Crystal	Symmetry	System	Method	Remark	Result
amorphous Ga-Zn oxide (Ga:Zn = 1:1)	-	hydroxyl's O at interstitial H (charge +1)	r²SCAN with a full core hole	such values missed their lab check; a learned potential made the glass; some sites include a lasting rearrangement of the glass	onset of the O K-edge absorption (where the cross-section reaches 0.25 Mb, with 1 eV broadening, calibrated to ZnO's measured peak, mean over 32 sites) 533.89 eV; onset of the O K-edge absorption (where the cross-section reaches 0.25 Mb, with 1 eV broadening, calibrated to ZnO's measured peak, lowest of 32 sites) 533.19 eV; onset of the O K-edge absorption (where the cross-section reaches 0.25 Mb, with 1 eV broadening, calibrated to ZnO's measured peak, highest of 32 sites) 534.50 eV; scatter (1σ) of the onset of the O K-edge absorption (over 32 sites) 0.29 eV; onset of the O K-edge absorption (where the cross-section reaches 0.25 Mb, with 1 eV broadening, calibrated to ZnO's measured peak, mean over the 6 sites where it's bonded to 2 Ga) 534.03 eV; onset of the O K-edge absorption (where the cross-section reaches 0.25 Mb, with 1 eV broadening, calibrated to ZnO's measured peak, mean over the 12 sites where it's bonded to 1 Ga and 1 Zn) 533.86 eV
fluorine-terminated m-ZrO<sub>2</sub>(-111) with a F surface density of 18.0 nm⁻²	-	ligand transfer F* + B(CH3)3 → CH3* + BF(CH3)2, which hands CH3 to a top Zr atom (originally bonded to 5 F and 3 O), 1.33 nm² supercell	rev-vdW-DF2//r²SCAN+rVV10	r2SCAN+rVV10 missed its lab check on barriers; the starting site has a lower form; the surface is metastable, as it has a lower form	activation barrier (from the adsorbed state) 1.28 eV; transition-state energy (relative to the separated reactants) 0.97 eV; reverse barrier (from the adsorbed products) 0.31 eV; overall barrier (largest rise from any state to a later one, desorption included) 1.28 eV
Si etch reaction in which HF(aq) and H<sub>3</sub>O⁺(aq) cleave the Si-Si bond of the model cluster SiH(OH)<sub>2</sub>-SiH<sub>3</sub>	-	3 additional explicit water molecules, 1 M preassociated etchant, associative pathway	DLPNO-CCSD(T)/CBS//B3LYP-D4 plus ωB97M-V/SMD solvation	this method missed its lab check	Gibbs energy barrier at 25 °C (largest rise from the reactants or any minimum reached first) 106.3 kJ/mol; log10 of the Eyring rate per bond in s⁻¹ (25 °C, 1 mol/L of preassociated etchant) -5.8
amorphous In-Zn oxide (In:Zn = 1:5)	-	O atom (of a hydroxyl; neighbours Zn at 2.02 Å (which has 4 O), Zn at 2.04 Å (4 O), Zn at 2.20 Å (5 O); H at 0.972 Å; 0.97 Å from the defect) at interstitial H (charge +1; as a hydroxyl; nearest metals Zn at 2.4 Å, Zn at 2.4 Å, Zn at 2.6 Å, Zn at 2.7 Å and Zn at 2.7 Å), 1 eV broadening, energy scale calibrated to ZnO's measured peak	r²SCAN with a full core hole	such values missed their lab check; a learned potential made the glass	onset of the O K-edge absorption (where the cross-section reaches 0.25 Mb) 533.68 eV; centroid of the O K-edge absorption (over 528 to 548 eV) 539.16 eV; peak energy of the O K-edge absorption (the only peak) 536.3 eV
amorphous oxide of Ga and Zn in the atomic ratio 1:2	-	Ga atom (bonded to 4 O; 2.99 Å from the defect) at interstitial H (charge +1; as a hydroxyl; nearest metals Zn at 2.5 Å, Zn at 2.5 Å, Zn at 2.5 Å, Zn at 2.8 Å and Zn at 2.8 Å)	LAK on r²SCAN geometries	such values missed their lab check; a learned potential made the glass	quadrupole coupling C_Q of ⁷¹Ga -13.8 MHz
AlH3(N(CH3)3) adsorbed on Rh(111) precovered with 2.5 Me-amd per nm²	-	1.57 nm² cell, Me-amd: N,N'-dimethylacetamidinate	rev-vdW-DF2	it may split as it lands	net Bader charge on the adsorbate 1.01 e; work function change on adsorption -0.60 eV; highest harmonic wavenumber of the adsorbate 3052 cm-1
N_O substitutional defect near the Al<sub>2</sub>O<sub>3</sub>/GaN(0001) interface	-	GaN(0001)/a-Al<sub>2</sub>O<sub>3</sub>, Ga face, interface 1, 2.7 Å into a-Al<sub>2</sub>O<sub>3</sub>, site coordinated by 3 Al	HSE06	one site in one model; the glass itself may hold the carrier; includes a wider rearrangement of the stack; not converged with the cell's size; this method missed its lab check	transition level above valence band of GaN (+1/0) 0.27 eV; transition level below conduction band of GaN (+1/0) 2.94 eV; transition level above valence band of amorphous Al2O3 (+1/0) 0.98 eV; transition level below conduction band of amorphous Al2O3 (+1/0) 4.46 eV
(V_O + Cl) near the interface of β-Ga<sub>2</sub>O<sub>3</sub>(-201) with overlying amorphous SiO<sub>2</sub>	-	1.0 Å from interface 1 on the β-Ga<sub>2</sub>O<sub>3</sub> side	HSE06	one site in one model; shallow levels aren't counted	stable charge with the Fermi level at the VBM of β-Ga2O3 1 e; stable charge with the Fermi level at the CBM of β-Ga2O3 0.00 e
RuCl₂(CO)₃* + H* -> RuCl(CO)₃* + HCl* on Ru (0001)	-	-	harmonic transition-state theory on RPBE//rev-vdW-DF2	a ligand is bound by another atom than usual; the path's real top is probably higher; only an estimate, as no saddle converged	log10 of the backward rate constant in s⁻¹ (300 °C, per site at unit coverages) 9.6
dissociation of adsorbed Si<sub>3</sub>H<sub>8</sub> into adsorbed SiH<sub>3</sub>SiH<sub>2</sub> and SiH<sub>3</sub> on the Si-terminated (112) surface of tetragonal MoSi<sub>2</sub> carrying 6.5 Br atoms per nm²	-	supercell area of 1.24 nm²	RPBE//rev-vdW-DF2	the surface itself rearranges; the layer has a lower arrangement that the search missed; the barrier may be too high, as the path starts above the reactants' lowest state; the layer rearranges into a higher form than its reference, and a lower one may exist; the reactant is unbound in this method, so this means little	activation barrier from the adsorbed reactant 2.99 eV
theta-Al2O3	C2/m	Mg on Al's site next to Mg on Al's site, charge +1, spin 3/2, on the Al site with 4 O at a mean 1.77 Å and the Al site with 6 O at a mean 1.93 Å, about C1 symmetry, nucleus: O with 2 Al at 1.82 to 1.92 Å and 1 Mg at 1.93 Å, 2.97 Å from the atom with the most spin	r²SCAN on HSE06 geometries	in a test radical the isotropic part was over 25% off the all-electron value	isotropic ¹⁷O hyperfine coupling a -28.6 MHz; axial ¹⁷O hyperfine coupling b (A∥ = a + 2b) -29.7 MHz
argutite (germanium(IV) oxide)	-	mercury atom occupying a germanium lattice site, total magnetic moment 1 μB for q = +1 and 2 μB for q = 0	r2SCAN	one charge would lose its carrier to a band; such energies were too low in their lab check	vertical emission energy if radiative (electron capture at charge +1) 1.80 eV; vertical photoionization energy (hole release from charge +1) 0.70 eV